First-principles data

gas-phase dissociation SiEtF3⁺ → SiEtF2⁺ + F
functional: ωB97M-V//ωB97X-D3(BJ)
remark: not checked against measurements
dissociation energy D_0: 3.62 eV

(111) surface of iridium with 25% of its fcc hollows occupied by oxygen in a 2×2 superstructure, surface Ir atom (bonded to 9 Ir, and to S of the adsorbate; 1.1 Å below the adsorbate-free surface's top heavy atom) beside intact adsorbed MeSH, coverage 0.98 per nm²
functional: PBEsol ΔSCF on r2SCAN+rVV10 geometries
remark: its lab check passed, but had no case like this
Ir 4f7/2 core-level binding energy (CLBE, Fermi-level reference, aligned to one measured peak): 60.52 eV
iridium 4f7/2 core-electron binding energy shift (ΔCEBE) from the same level in the substrate: -0.29 eV

gaseous MoF(OH), name: fluoro(hydroxo)molybdenum
functional: ωB97X-D3(BJ)
net atomic charge of molybdenum in the Hirshfeld scheme: 0.55 e
net atomic charge of fluorine in the Hirshfeld scheme: -0.32 e
net Hirshfeld charge of the hydroxide ligand: -0.23 e
Hirshfeld spin density on Mo: 3.79
Hirshfeld spin density on F: 0.10
unpaired spin population on the hydroxyl ligand from Hirshfeld analysis: 0.11

layered hexagonal AlN doped with 16.7 cat% B, held flat, clamped to the wurtzite phase's (0001) plane at -1% biaxial strain, one quasi-random Al40B8N48 cell
functional: r2SCAN+rVV10
crystal volume per cation-sublattice site: 18.98 Å^3
axial ratio c/a: 1.643
σ∥ (mean in-plane stress, tensile positive): -21.5 GPa

bare tungsten(110), reaction Ru(EtCp)2 → Ru(EtCp)* + EtCp* (Ru(EtCp)2 = bis(ethylcyclopentadienyl)ruthenium) at a full inhibitor layer of butanal (bound by butanal → C4H7O* + ½ H2; 4.0 per nm²), 1.48 nm² cell, gas at 10 Pa
functional: transition-state theory on optB88-vdW//r2SCAN+rVV10
remark: not checked against measurements; from a constrained structure, not a true saddle; the final products' energy is unknown; the inhibitors move aside, over an unknown barrier; with estimated vibrations
log10 of the site-normalized net reaction rate in s⁻¹ at 150 °C, with competing channels neglected: -57.8
log10 of the site-normalized net reaction rate in s⁻¹ at 250 °C, with competing channels neglected: -47.1
log10 of the site-normalized net reaction rate in s⁻¹ at 350 °C, with competing channels neglected: -39.8

wurtzite GaN in P63mc, Si on N's site, charge -1, no free-carrier scattering, averaged over directions
functional: PBEsol (partly with r2SCAN force constants) + T-matrix and Boltzmann transport
remark: the same calculation in r2SCAN missed its lab check on dopants that give free carriers; the defect's scattering is probably a little low; the change in the bonds probably reaches beyond the atoms calculated
lattice heat conductivity for 1 × 10¹⁷ defects per cubic centimetre at room temperature: 224 W/(m·K)
κph (T = 300 K, n_def = 1 × 10¹⁸ cm⁻³): 221 W/(m·K)
lattice thermal conductivity at room temperature for a defect concentration of 1 × 10¹⁹ cm⁻³: 196 W/(m·K)
κL at room temperature with 1 × 10²⁰ defects/cm³: 117 W/(m·K)
κph (T = 300 K, n_def = 1 × 10²¹ cm⁻³): 44.9 W/(m·K)

otherwise H-saturated Ge(110) surface, cell's unreacted Ge-H bonds (9, held in place) around the step GeH4(g) → GeH3* + H* (at two bonded surface atoms (bare Ge and bare Ge)), 1.4 nm² cell
functional: PBEsol Born charges
remark: not checked against measurements; the product may have lower forms; rough, from few k-points
summed IR stretch intensity (after the step, E ⊥ surface): 114 km/mol

gaseous AlFI⁺, singlet, cation of: fluoroiodoaluminium
functional: ωB97X-D3(BJ)
zero-point vibrational energy (ZPVE): 0.103 eV

isolated B⁰–Fe⁰ atom pair, lowest electronic state found, spin-unrestricted
functional: scalar-relativistic r2SCAN
S² expectation value at an internuclear distance of 1.4 Å: 3.88
S² expectation value at an internuclear distance of 1.5 Å: 3.96

a shorted capacitor of tetragonal (P4mm) BaTiO3 (001) between Pd(001) electrodes, 17 cation planes thick, ending in BaO, fcc Pd strained to fit the film, abrupt single-domain model, planes counted from the interface that the polarization points away from
functional: r2SCAN+rVV10
remark: not checked against measurements
out-of-plane polar cation–anion displacement δz in cation plane 1: 0.25 angstrom
out-of-plane polar cation–anion displacement δz in cation plane 2: 0.09 angstrom
out-of-plane polar cation–anion displacement δz in cation plane 3: 0.13 angstrom
out-of-plane polar cation–anion displacement δz in cation plane 4: 0.12 angstrom
out-of-plane polar cation–anion displacement δz in cation plane 5: 0.11 angstrom
out-of-plane polar cation–anion displacement δz in cation plane 6: 0.13 angstrom

Au1 Zr2 in I4/mmm, r2SCAN structure
functional: PBEsol + Boltzmann transport with a constant mean free path
remark: the same calculation in r2SCAN missed its lab check; the lattice has imaginary phonons at 295 K in one or more functionals
Hall carrier density at 295 K from the absolute value of the average Hall coefficient: 8.76 ×10²² cm⁻³
Hall mobility μH at 295 K per nanometer of mean free path: 0.395 cm2/V·s

Zn substituting for Ni at the Σ5 (310)[001] symmetric tilt grain boundary in CsCl-type NiAl, 3.86 solute atoms per nm²
functional: r2SCAN + Landauer transport
remark: this method missed its lab check on pure metals' clean boundaries; the solute changed the boundary's structure; may not be converged
impurity-induced excess boundary resistance (resistance × area): 0.18 fΩ m²
Sharvin-corrected specific resistance: 0.755 fΩ m²
mean electron reflectivity: 43.1 %
ballistic Landauer conductance per unit area: 0.5702 ×10¹⁵ S/m²